Computed values

According to WC, BaHfAu$_{2}$Ga$_{2}$ [No. 187] has a density of states within about 0.2 eV of the Fermi energy of 0.495 states/eV per atom.

According to GGA-PBEsol, a neutral Cl interstitial in KGeVCl$_{6}$ [No. 149] (supercell size: 27 atoms, reference: pure elements) has a formation energy of -0.5 eV.

At the HISS level, a TaMo$_{6}$(100) slab [No. 139] (slab thickness = 4.7 Å) shows a theoretical E$_{gap}$ of 0.0 eV.

At the DFT-LDA level, Br substituting for Cl in Hg3As2Cl2 [P-1] (1 in 10) (remark: doubtful: it includes the strain energy of another functional's geometry) shows a substitutional energy of 0.1 eV.

At the HSE06+D3(BJ) level, NbWS$_{3}$Se [No. 11] shows a theoretical E$_{gap}$ of 0.0 eV.

At the GGA-PBEsol level, Mn2VS4 [C2/m] shows a magnetic moment per atom of 0.7 μ_B/atom.

According to DFT-LDA, a (100)-oriented slab of YScGa (with a thickness of about 8 Å, orientation given in the ordered crystal's own axes) has a work function of 4.1 eV.

At the SevenNet-l3i5 (machine-learned potential) level, Ba$_{2}$Zn$_{6}$In [No. 164] shows a G$_{Hill}$ of 8.66 GPa, a Hill-averaged Young's modulus of 24.05 GPa, an elastic stiffness constant C$_{11}$ of 40.81 GPa, an elastic stiffness constant C$_{12}$ of 32.77 GPa, an elastic stiffness constant C$_{13}$ of 29.45 GPa and an elastic stiffness constant C$_{33}$ of 60.65 GPa.

At the r²SCAN level, S substituting for O (site 4 of 4) in SrVSi2O7 [Cmcm] (1 in 28) shows a net magnetic moment of the simulation cell (spin only) of 4 μ_B and a largest on-site spin moment of 0.782 μ_B.

According to HSE, a TiNi$_{2}$Sn(110) slab [No. 225] (slab thickness = 8.5 Å) (remark: doubtful: it includes the strain energy of another functional's geometry) has a surface energy of 1.7 J m⁻².

At the vdW-DF3-opt1 level, an YScPd$_{2}$Ga$_{2}$(11-20) slab [No. 164] (slab thickness = 8.8 Å) (remark: doubtful: it includes the strain energy of another functional's geometry) shows a surface energy of 1.7 J m⁻².

According to r²SCAN+D3(BJ), Mo$_{2}$S$_{3}$Se [No. 160] has a lattice parameter along the a axis of 3.203 Å and a c of 74.83 Å.

At the GGA-PBEsol level, a Co$_{4}$Pt$_{2}$Cu(11-20) slab [No. 166] (slab thickness = 3.9 Å) shows a density of states within about 0.2 eV of the Fermi energy of 1.289 states/eV per atom, a spin polarization near the Fermi level of -64.48 % and a largest on-site spin moment of 1.987 μ_B.

According to HSE, the (110) surface of HfZrBi [I4mm] (5.3 Å film) (remark: doubtful: it includes the strain energy of another functional's geometry) has a surface energy of 1.1 J m⁻².

According to HSE, a substitutional vanadium impurity at the Mo site in MoNiP [No. 62] (1 out of 8) (remark: doubtful) has a substitutional energy of -1.3 eV.

At the GGA-PBEsol level, InAlS$_{2}$ [No. 12] shows a density of states within about 0.2 eV of the Fermi energy of 0.060 states/eV per atom, a G$_{Hill}$ of 17.77 GPa, a Hill-averaged Young's modulus of 44.00 GPa, a Poisson's ratio from the Hill-averaged bulk and shear moduli of 0.238, a longitudinal wave velocity of the polycrystalline aggregate of 3.861 km/s and a shear sound speed (polycrystalline) of 2.264 km/s.

At the r²SCAN level, BiNbO$_{4}$ (bismuth orthoniobate) [No. 36] shows a lattice parameter along the a axis of 3.915 Å, a unit-cell parameter b of 15.10 Å, a c of 5.644 Å, a mass density of 7.282 g/cm³, a mean nearest-neighbour distance of 2.014 Å and a minimum atomic pair distance r$_{min}$ of 1.849 Å. In experiments on BiNbO4 (phase not stated), the density is 7.297 g/cm³ (from XRD lattice parameters).

According to r²SCAN, a (010)-oriented slab of MnB$_{4}$ (manganese tetraboride) (approximately 11 Å thick, with C on the outermost B sites) (remark: doubtful) has a magnetic moment per atom of 0.2 μ_B/atom.

According to DFT-LDA, Cd$_{6}$MgZnS$_{6}$Se$_{2}$ [No. 42] has an E$_{mix}$ (ref. Cd$_{3}$ZnS$_{3}$Se and Cd$_{3}$MgS$_{3}$Se, both Pmm2) of -1.614 meV/atom.

At the GGA-PBEsol level, an Ag$_{2}$Cu$_{7}$(101) slab [No. 139] (slab thickness = 10.9 Å) shows a work function of 4.5 eV.

At the DFT-LDA level, the (11-20) surface of SrRhAs [P63/mmc] (4.2 Å film) shows a density of states within about 0.2 eV of the Fermi energy of 0.928 states/eV per atom.

According to GGA-PBEsol, MnFe8Co3Ni4 [P4mm] (remark: doubtful) has a lattice parameter along the a axis of 2.460 Å and a c of 28.15 Å.

At the r²SCAN level, a substitutional Hf impurity at the Pd site (site 1 of 2) in D022 NbPd$_{3}$ (1 out of 27) shows a density of states within about 0.4 eV of the Fermi energy of 0.522 states/eV per atom.

According to HISS, a ZrMnGe$_{2}$(100) slab [No. 129] (slab thickness = 11.2 Å) has a magnetic moment per atom of 0.9 μ_B/atom.